According to PBEsol + harmonic transition-state theory on rescaled r2SCAN geometries and vibrations, an additional F atom in a-Ru<sub>70</sub>Ta<sub>30</sub> (ensemble average over cells, tunneling effects ignored) (remark: not checked against measurements; the glass itself settled at a site, which makes this unsure; a most stable site has a host atom moved to another place, and a lower one may have been missed; an unconverged hop may be higher; for H in metallic glasses such barriers are mostly above the measured ones; a learned potential made the glass; may be off by several orders of magnitude) has a lg(D/(m²·s⁻¹)) at 25 °C of -40.4, a lg(D/(m²·s⁻¹)) at 100 °C of -33.6 and a lg(D/(m²·s⁻¹)) at 400 °C of -21.7.